We ran PET-OMAD-S (machine-learned potential) on VRe4 (space group Fmmm) and found that its minimum optical phonon frequency ω_min at the Γ point (imaginary modes negative) is -85.98 cm-1.
We ran PET-OMat-S (machine-learned potential) on Sr2FeSeO6 (space group Fm-3m) and found that its minimum optical phonon frequency ω_min at the Γ point (imaginary modes negative) is -105.4 cm-1.
When ZrGeSi2O8 (space group P3m1) is calculated with PET-OMat-S (machine-learned potential), the minimum optical phonon frequency ω_min at the Γ point (imaginary modes negative) is -125.5 cm-1.
When MoSi2-type Au2Al (at 4 GPa) is calculated with SevenNet-0 (machine-learned potential), the minimum optical phonon frequency ω_min at the Γ point (imaginary modes negative) is 54.53 cm-1.